Computed values

At the G0W0@ωB97X-D3(BJ)//ωB97X-D3(BJ) level, gaseous WF5Cl (name: chloropentafluorotungsten) (remark: not checked against measurements) shows an ionisation energy of occupied level 7, counted from the highest, degenerate levels grouped of 17.9 eV, an ionisation energy of occupied level 8, counted from the highest, degenerate levels grouped of 18.2 eV, an ionisation energy of occupied level 9, counted from the highest, degenerate levels grouped of 18.6 eV, an ionisation energy of occupied level 10, counted from the highest, degenerate levels grouped of 18.9 eV, an ionisation energy of occupied level 11, counted from the highest, degenerate levels grouped of 19.4 eV and an ionisation energy of occupied level 12, counted from the highest, degenerate levels grouped of 26.3 eV.
At the hybrid DFT (HSE06) level, the near-interfacial Ti_Si defect with H incorporated in Si4O5N2-on-Si(001) (in the silicon, 3.1 Å away from interface 1) (remark: one site in one model) shows a M_tot (spin) for charge state -1 of 0.00 μ_B.
At the HSE06 ΔSCF on r2SCAN+rVV10 geometries level, a C atom (in C2H5Zn; bonded to 3 H and C) of the adsorbed product of the step O-H* + ZnEt2 → O-ZnEt* + C2H6 on am-Al2O3 with a surface OH concentration of 7.2 per nm² (adsorbed at an areal density of 0.90/nm²) (remark: not checked against measurements; one small patch, and a learned potential made the glass; the surface is metastable, as it has a lower form; the product may have lower forms) shows a ΔBE(C 1s) relative to the C bonded to 3 H and C in gaseous diethylzinc of -0.27 eV.
At the DFT (r2SCAN) level, an N atom (bonded to 4 Ti at 1.95 to 2.08 Å; 2.2 Å from the defect's centre; in the electrode's outer plane) at a Ti vacancy (in the electrode's outer plane) in a stack of TiN(001)/a-SiO2/TiN(001) MIM structure with 1.7 added oxygen atoms per nm² (remark: one small model of the interface) shows a ground-state Bader charge of N of -1.56 e.